{"compound": "Mg_6 cluster supported on a MoTe2 monolayer", "system": "lowest flat-lying form", "method": "r²SCAN+rVV10", "shortest Mg-Mg distance within the cluster [Å]": 2.97, "shortest distance to a surface Te atom [Å]": 2.98, "net Hirshfeld spin moment on the cluster [μB]": 0.0, "adhesion energy against the free cluster frozen in this shape (positive if bound) [eV]": 3.04}
{"compound": "B4 zinc oxide", "system": "Mn(Zn), neutral, 5 unpaired electrons", "method": "HSE06", "on-site force constant of Mn (softest direction) [eV/Å²]": 10.2, "on-site force constant of Mn (intermediate direction) [eV/Å²]": 11.4, "on-site force constant of Mn (stiffest direction) [eV/Å²]": 11.4}
{"compound": "gallium-doped zinc blende ZnO, 4.17% of cation sites, with vacancy compensation on 2.08% of cation sites", "system": "stress-free, one quasi-random Zn45Ga2O48 cell", "method": "r²SCAN+rVV10", "mean Bader charge of Zn [e]": 1.28, "mean Bader charge of Ga [e]": 1.90, "mean Bader charge of O [e]": -1.28}
{"compound": "SiC (silicon carbide)", "space_group": "P6_3mc, hexagonal", "system": "Si recoil, 4H polytype, on one of the polytype's inequivalent sites, bonded to 4 C, 192-atom cell at 0 K, kicked about 3° off [000-1], 68° from pointing at a bonded neighbour, on a line that passes 0.2 Å from the C atom 3.1 Å ahead, one trajectory after a recoil of 42.8 eV", "method": "r²SCAN molecular dynamics", "kinetic energy of the struck atom (at 37.72 fs) [eV]": 3.62, "kinetic energy of the struck atom (at 54.44 fs) [eV]": 3.02, "kinetic energy of the struck atom (at 81.97 fs) [eV]": 1.42, "kinetic energy of the struck atom (at 122.39 fs) [eV]": 0.05, "kinetic energy of the struck atom (at 185.06 fs) [eV]": 0.11, "kinetic energy of the struck atom (at 275.85 fs) [eV]": 0.01}
{"compound": "Ir(111)-(2×2)-O (fcc hollow, 1/4 ML)", "system": "gain peak (mostly the C-H stretch of CH2 bonded to two C; the lower in wavenumber of 2 such) in the infrared difference spectrum (after less before, reacting groups only, field normal to the surface, 20 cm-1 line width) of the step Ru(EtCp)2 → C14H17Ru* + H* (Ru(EtCp)2 dissociates at a C-H bond of an ethyl's CH3), 1.0 nm² cell", "method": "r²SCAN+rVV10", "remark": "not checked against measurements; the product may have lower forms", "infrared intensity gained (per cell, as that of one line of the same height) [km/mol]": 15}
{"compound": "monolayer H-MoTe2 on a polar monolayer of CuBiP2S6", "system": "√3×√3 on 1×1 cells, rotated by 30°, the polar layer strained to fit, the polar layer's dipole towards H-MoTe2, which lies on its side with the Cu", "method": "optB86b-vdW", "remark": "not checked against measurements; sensitive to the choice of valence shells", "interlayer binding energy [meV/Å²]": 23.34, "interlayer spacing between the facing atomic planes [Å]": 3.310}
{"compound": "β-Si3N4(0001) terminated with 6.0 NH2/nm² and 6.0 NH/nm²", "system": "etch step (*N)2SiF2 + HF(g) + HF(g) → (*N)SiF3 + *NH + HF(g) (HF breaking the Si-N back bond, with a second HF as the proton's relay; once the site has reacted with 1 HF; the site also has a dative bond to *NH2), 1.50 nm² cell", "method": "RPBE//r²SCAN+rVV10", "remark": "r2SCAN+rVV10 missed its lab check on barriers; a barrierless path may exist; a higher saddle may lie on the way; a lower path may exist; the saddle covers only a later part of the step; the saddle covers only part of the step", "reverse barrier (from the adsorbed products) [eV]": 0.56}
{"compound": "ZrN(100) slab, initially bare, with F surface coverage of 14.3 atoms per square nanometre", "system": "0.84 nm² cell", "method": "r²SCAN+rVV10", "remark": "a rebuilt layer, which a real surface needn't reach; the slab may be too thin", "number of broken back bonds in the cell": 9}
{"compound": "amorphous phase of In-Ga-Zn-O with 3:2:1 cation stoichiometry", "system": "O atom (bonded to 2 Ga and 2 Zn; 3.91 Å from the defect) at an O vacancy with one H 2.3 Å away (charge -1; as H on metal; the missing O was bonded to 2 In and 2 Ga; the metals nearest to the vacant site are In at 1.8 Å, Ga at 2.2 Å, In at 2.4 Å, Ga at 2.4 Å and In at 2.8 Å)", "method": "r2SCAN", "remark": "such values missed their lab check; a learned potential made the glass; metals trap two of the electrons, and in HSE06 such forms are almost never as stable as charge +1", "quadrupole coupling C_Q of ¹⁷O [MHz]": 2.29, "field-gradient asymmetry η": 0.43}
{"compound": "orthorhombic (Pca2_1) Hf0.5Zr0.5O2(111) ferroelectric capacitor with Ru(0001) electrodes at zero bias", "system": "6 cation planes thick, ordered alloy, hcp Ru strained to fit the film, single domain, polarization counted from cubic fluorite, with Ga in place of all the outermost cations and 1/2 O removed for each outermost cation at its top interface", "method": "PBEsol on r²SCAN+rVV10 geometries", "remark": "not checked against measurements; an interface reacted", "difference between the polarities in the two interfaces' mean electron barrier (polarized up minus down) [eV]": 0.15, "energy difference between the polarities (polarized up minus down) [J/m²]": -0.64}
{"compound": "Al(CH3)3* → Al(CH3)2* + CH3* step on a mixed Al/Sc-terminated Al3Sc(111) slab carrying 4.3 co-adsorbed N(CH3)2 per nm²", "system": "1.16 nm² cell", "method": "optB88-vdW//rev-vdW-DF2", "remark": "this method puts whole depositions too far uphill; the surface itself rearranges", "reaction energy (each species adsorbed separately) [eV]": -0.02}
{"compound": "otherwise clean Si(001)-(2×1) surface", "system": "band of the Si-Cl stretch of Cl bonded to Si (one mode per cell) at the reacting site before the step Cl* + H* → HCl(g) (at neighbouring atoms of two dimers in one row (Si-Cl and Sn-H)), 2.4 nm² cell", "method": "PBEsol", "remark": "not checked against measurements; rough, from few k-points", "infrared intensity (per cell, summed over both in-plane directions) [km/mol]": 19}
{"compound": "wurtzite GaN", "space_group": "P63mc", "system": "Hg on Ga's site, charge 0, spin 1/2, about Cs symmetry, nucleus: N with 3 Ga at 1.90 to 1.92 Å and 1 Hg at 2.18 Å, 3.59 Å from the atom with the most spin, mean of 2 alike", "method": "PBEsol on HSE06 geometries", "isotropic ¹⁴N hyperfine coupling a [MHz]": 1.25, "axial ¹⁴N hyperfine coupling b (A∥ = a + 2b) [MHz]": 2.87, "quadrupole coupling eQVzz/h of ¹⁴N [MHz]": 0.43, "net spin on the atom (in its Voronoi cell) [electrons]": 0.056}
{"compound": "the reaction Al(CH3CH(CH2)CH3)(Cp)* → Al(CH3CH(CH2)CH3)* + (Cp)* on Al/Ru-terminated RuAl(110)", "method": "rev-vdW-DF2", "remark": "this method missed its lab check; an adsorbate's ring lies on the surface, and has nearly left its metal", "activation barrier from the adsorbed reactant [eV]": 0.11}
{"compound": "amorphous ternary oxide containing indium and zinc in a mole ratio of 5 to 1", "system": "O atom (bonded to 4 In; 2.91 Å from the defect) at an O vacancy (charge 0; the missing O was bonded to 3 In; nearest metals In at 1.7 Å, In at 1.8 Å, In at 2.1 Å, In at 3.5 Å and In at 3.8 Å)", "method": "HSE06 on r²SCAN geometries", "remark": "such values missed their lab check; a learned potential made the glass; it may ionize in a larger cell", "quadrupole coupling C_Q of ¹⁷O [MHz]": 4.85}
{"compound": "InP (indium phosphide)", "space_group": "F-43m, cubic", "system": "vacancy on the P sublattice at the P core of the perfect 60° dislocation, Burgers vector 1/2⟨110⟩, line along ⟨110⟩, glide plane (111), core structure: glide set, with a 5/7 ring and a single period, one defect per 16.7 Å of line", "method": "HSE06 on r²SCAN geometries", "remark": "not checked against measurements; includes the potential of a charged line, which depends on the cell", "transition level above the bulk valence band (+1/-1, at the core) [eV]": 1.09}